Simulation summary

PBEsol predicts that L12 hafnium trialuminide has a thermal pressure coefficient at 300 K (PBEsol) of 3.78 MPa/K.
r2SCAN predicts that cubic Cs3GaF6 (No. 225) has an E_f of -3.04 eV atom⁻¹.
DD-r²SCANH with spin-orbit coupling predicts that orthorhombic K2AgTaS4 (No. 70) has a calculated band gap E_g of 4.29 eV.
PBEsol predicts that cubic potassium hexafluorotantalate (No. 225) has a ρ of 2.94 g/cm³.
r2SCAN gives tetragonal SmPt2Si2 (No. 129) an E_f of -1.19 eV atom⁻¹.
r2SCAN predicts that tetragonal NaZnAs (No. 129) has a r2SCAN Boltzmann-transport lattice thermal conductivity anisotropy (highest/lowest direction) at 300 K of 1.82, a minimum over directions of the lattice thermal conductivity κ_l at 300 K from r2SCAN Boltzmann transport of 1.71 W/(m·K), a mean phonon Γ/ω at 300 K (r2SCAN BTE) of 2.7 %, a largest eigenvalue of κ_lat (r2SCAN, phonon BTE, T = 300 K) of 3.10 W/(m·K), a Λ_50 at 300 K (phonon BTE, r2SCAN) of 8.0 nm and an average lattice thermal conductivity κ_L at 300 K without isotope scattering (Boltzmann transport equation, r2SCAN) of 2.65 W/(m·K).
r²SCAN+rVV10 gives Cs2LiLuCl6 (Fm-3m) a net magnetic moment μ of 0.00 μB/atom.
r2SCAN gives an orthorhombic platinum silicide(101) slab (No. 62) a γ_surf of 1.39 J m-2.
r2SCAN predicts that NaMgAs (P4/nmm) has an E_f of -0.80 eV atom⁻¹.
r²SCAN+rVV10 gives tetragonal Tl2HgGeTe4 (No. 121) a net magnetic moment μ of 0.00 μB/atom.
r²SCAN+rVV10 gives rhombohedral TlLuTe2 (No. 166) a calculated band gap E_g of 0.76 eV.
r2SCAN predicts that rhombohedral CoNi (No. 166) has a ρ of 9.23 g/cm³, an energy above the lowest-energy combination of other phases of 31 meV atom⁻¹, an E_coh per atom of 4.65 eV atom⁻¹ and a total density of states (TDOS) at E_F of 1.01 per eV per atom.